Calculated properties

r2SCAN+U run on SrNi(SeO4)2 [#148] finished: minimum Se–O interatomic distance = 1.65 Å, minimum Ni–O interatomic distance = 2.07 Å, minimum Sr–O interatomic distance = 2.86 Å